First-principles data

Calculations on cubic Cd6MnO8 [Fm-3m, cubic] with r2SCAN+U yield a mass density of 7.16 g/cc and an E_hull (compound itself excluded from the hull) of 18 meV atom⁻¹.

Calculations on monoclinic Li4Sr2MgSi2N6 [C2/m, monoclinic] with DFT (r2SCAN) yield a mass density of 3.47 g/cc, an E_hull (compound itself excluded from the hull) of 44 meV atom⁻¹ and a cohesion energy of 4.34 eV/atom.

With r2SCAN+rVV10, we obtain for tetragonal Hg2Cd3SeS4 [I-4m2, tetragonal] a mass density of 6.06 g/cc, an E_hull (compound itself excluded from the hull) of 20 meV atom⁻¹ and a cohesion energy of 2.60 eV/atom.

With DFT (r2SCAN), we obtain for tetragonal NaAu4In2 [I4/mcm, tetragonal] a mass density of 11.27 g/cc, an E_hull (compound itself excluded from the hull) of 11 meV atom⁻¹, a cohesion energy of 3.09 eV/atom and an electronic density of states at the Fermi level N(EF) of 0.30 per eV per atom.

With DFT (r2SCAN), we obtain for tetragonal Sm2Pd2In [P4/mbm, tetragonal] a mass density of 9.12 g/cc, an E_hull (compound itself excluded from the hull) of -17 meV atom⁻¹ and an electronic density of states at the Fermi level N(EF) of 0.54 per eV per atom.

Calculations on Zr3B4 [Immm] with DFT (r2SCAN) yield a mass density of 6.20 g/cc, an E_hull (compound itself excluded from the hull) of 37 meV atom⁻¹, a cohesion energy of 6.83 eV/atom and an electronic density of states at the Fermi level N(EF) of 0.41 per eV per atom.

Calculations on trigonal SrMg2P2 [P-3m1, trigonal] with DFT (r2SCAN) yield a mass density of 2.84 g/cc, an E_hull (compound itself excluded from the hull) of -126 meV atom⁻¹ and a cohesion energy of 3.56 eV/atom.

Calculations on orthorhombic LuRuGe [Pnma, orthorhombic] with DFT (r2SCAN) yield a mass density of 10.84 g/cc, an E_hull (compound itself excluded from the hull) of 33 meV atom⁻¹, a cohesion energy of 5.59 eV/atom and an electronic density of states at the Fermi level N(EF) of 0.77 per eV per atom.